Simulation summary

Within r2SCAN, NiSnSb [Pmn21] is found to have a density of electronic states g(E) within roughly 0.4 eV on either side of the Fermi level of 0.341 states/eV per atom.

P substituting for C in Ti2C [R-3m] (1 in 12) was studied in HSE06, where its density of electronic states g(E) within roughly 0.4 eV on either side of the Fermi level equals 0.491 states/eV per atom.

Within HSE06, a vanadium atom occupying a chromium lattice site in cubic CrRh3 intermetallic [Pm-3m] (substituted fraction x = 1/8) is found to have a density of electronic states g(E) within roughly 0.4 eV on either side of the Fermi level of 0.761 states/eV per atom, a spin polarization near the Fermi level of 20.32 %, a net μ_spin per cell of 16.27 μB and a highest spin magnetic moment among all atomic sites of 3.387 μB.

Within r2SCAN, Sr substituting for Ba in Ba2Pd3AuIn4 [C222] (1 in 6) is found to have a density of electronic states g(E) within roughly 0.4 eV on either side of the Fermi level of 0.529 states/eV per atom.